Computed values

- gas-phase reaction Zn(NEt2)2 → Zn(NEt2) + NEt2: a collision-limit estimate on ωB97M-V//PBE0-D3(BJ) (remark: not checked against measurements) log10 of an upper bound on the high-pressure rate constant in s⁻¹ (200 °C) -13.2, log10 of an upper bound on the high-pressure rate constant in s⁻¹ (300 °C) -7.3, log10 of an upper bound on the high-pressure rate constant in s⁻¹ (400 °C) -3.1
- Si–O bond-breaking step in the wet etching of SiO2 (modeled by the Si(OH)3-OSi(OH)3 cluster) by aqueous HF with HCl, 1 M pre-complexed etchant, +3 explicit H2O, associative route, alternative to the lowest route found: LC-ωPBE-D3(BJ)/SMD//B3LYP-D4 (remark: this method missed its lab check) Gibbs energy barrier at 25 °C (largest rise from the reactants or any minimum reached first) 59.6 kJ/mol
- α-cristobalite SiO2(101) with 4.9 single silanols per nm², reaction O-SiHCl2* + H → O-SiCl2* + H2 (hydrogen abstraction by a radical; following O-H* + SiHCl3 → O-SiHCl2* + HCl; the grafted Si is bonded to one O of the surface), 1.63 nm² cell: HSE06-D3(BJ)//r2SCAN+rVV10 with a CCSD(T) cluster correction (remark: not checked against measurements) activation barrier (from the adsorbed state) 0.20 eV, transition-state energy (relative to the separated reactants) 0.20 eV, reverse barrier (from the adsorbed products) 0.72 eV, overall barrier (largest rise from any state to a later one, desorption included) 0.20 eV
- (2×2) reconstruction of clean GaAs(111)B, reaction AsH3(g) → AsH2* + H* (dissociative adsorption) at two atoms of one trimer (bare As and bare As), cell cross-section 1.66 nm² parallel to the surface: r2SCAN+rVV10 zero-point correction to the activation barrier (from the adsorbed state) -0.06 eV, zero-point correction to the transition-state energy (relative to the separated reactants) -0.04 eV, zero-point correction to the adsorption energy before reaction 0.03 eV, zero-point correction to the reaction energy (from the separated reactants to the product) 0.03 eV